DFT results

1. rhombohedral ZnS (zinc sulfide) (R3m), +3% isotropic strain within the (0001) plane: Stillinger-Weber (force field) E(ε) − E(0) 10.56 meV atom⁻¹, mean in-plane stress σ<sub>∥</sub> (positive = tensile) 3.063 GPa
2. trigonal Zr<sub>2</sub>S (P-3m1): GFN1-xTB (tight binding) lowest ω<sub>opt</sub>(Γ) (< 0 if imaginary) 57.44 cm-1
3. Mg2ScPd2 (C2/m): HSE06 mean density of states in a window of roughly ±0.2 eV centred on E<sub>F</sub> 0.326 states/eV per atom
4. BaLa (P-6m2), on the lattice of BaSr: PBEsol mean density of states in a window of roughly ±0.2 eV centred on E<sub>F</sub> 2.281 states/eV per atom, mean Fermi speed 1.781 10⁵ m/s, free-carrier plasma energy averaged over all directions 2.339 eV, Drude plasma frequency for light polarized in the basal plane 2.287 eV, ρ × λ (directional average) 18.89 10⁻¹⁶ Ω m², bulk resistivity × MFP, basal plane 21.78 10⁻¹⁶ Ω m²
5. tetragonal Pb<sub>2</sub>SrHf<sub>2</sub>O<sub>7</sub> (I4/mmm): PET-MAD-S 1.6 (machine-learned potential) lowest ω<sub>opt</sub>(Γ) (< 0 if imaginary) -102.1 cm-1
6. kesterite Cu2ZnSnSe4 (I-4), -3% uniaxial strain along [001]: HSE06 theoretical band-gap energy 0.73 eV; vs observed: unstrained Cu2ZnSnSe4 (kesterite, I-4): band gap = 1.05 eV (300 K, direct)
7. Al2Ga2SiO8 (C2/m): PBEsol low-frequency dielectric constant 9.5
8. PbSnSeS (Pmm2), +3% biaxial strain in the (100) plane, other dimensions held: PBEsol (remark: without LO-TO splitting) top zone-centre optical mode 194 cm-1
9. monoclinic Ag<sub>2</sub>SCl<sub>6</sub> (C2/m): HSE06 theoretical minimum direct band gap 3.000 eV
10. cubic ZrAuCuAl (F-43m), with the lattice vectors of ZrNiCuAl: HISS mean density of states in a window of roughly ±0.2 eV centred on E<sub>F</sub> 0.266 states/eV per atom
11. CsSrInCl6 (P312): PET-MAD-S 1.6 (machine-learned potential) B<sub>0</sub> 14 GPa
12. orthorhombic Al<sub>3</sub>P<sub>2</sub>As (Imm2), +0.5% isotropic strain within the (100) plane: r2SCAN theoretical band-gap energy 1.76 eV
13. orthorhombic Sc<sub>4</sub>InN<sub>5</sub> (Immm): SevenNet-0 (machine-learned potential) E<sub>form</sub> -1.52 eV per atom
14. tetragonal Ga<sub>4</sub>AlSb<sub>5</sub> (I-4m2): AM05 (remark: doubtful: the gap is so narrow that the bands may be inverted) electron effective mass 0.02 mₑ
15. orthorhombic BaAsF (Cmcm), +2% isotropic strain within the (001) plane: PET-MAD-S 1.6 (machine-learned potential) (remark: without LO-TO splitting) top zone-centre optical mode 235 cm-1
16. tetragonal PdCu<sub>3</sub> (I4/mmm): HSE06 theoretical band-gap energy 0.00 eV; vs observed: PdCu3 (Fm-3m): band gap = 0 eV (a metal, no gap)
17. triclinic Ag<sub>4</sub>TeS<sub>7</sub> (P1): DD-RSH-CAM theoretical band-gap energy 2.69 eV
18. rhombohedral BaAu<sub>2</sub>Ga (R-3m): LDA average volume per atom 24.4 Å^3/atom
19. tetragonal AuAlS<sub>2</sub> (I-42d): r2SCAN electron effective mass 0.19 mₑ
20. tetragonal AgInGeSe<sub>4</sub> (I-4), ε_[001] = +0.5%, uniaxial: r2SCAN (remark: without LO-TO splitting) top zone-centre optical mode 273 cm-1
21. cubic NaLi<sub>3</sub>ZrSe<sub>4</sub> (P-43m): WC average volume per atom 27.9 Å^3/atom
22. NbFe2In (Fm-3m), -1% biaxial strain in the (110) plane: r2SCAN average volume per atom 13.9 Å^3/atom
23. monoclinic TiNbGe<sub>2</sub>Si<sub>2</sub> (C2): r2SCAN EPC constant λ 0.215, electronic mean free path ℓ at 300 K 16.28 nm
24. tetragonal MnFeSe<sub>2</sub> (P-4m2): sX-LDA highest spin moment of any atom 4.469 μ_B